Calculated properties

We ran r2SCAN+D4 on UO₃ [P6₃/mmc] and found that its binding energy of the indirect exciton with the ions' screening is 0.0288 eV, its binding energy of the lowest exciton with the ions' screening is 0.0288 eV, its radius of the lowest exciton with the ions' screening is 5.6 Å, its share by which the ions weaken the lowest exciton's binding is 86 % and its phonon energy under which nine tenths of the ions' screening lies is 96 meV.